compound & system & method & lowest Hirshfeld spin population on a single Cl atom & maximum Hirshfeld spin population on a single Cl atom \\
\hline
gaseous Ta(CH2SiMe3)Cl4⁻ & doublet, anion of: tetrachloro(trimethylsilylmethyl)tantalum & ωB97X-D3(BJ) & 0.00 & 0.07 \\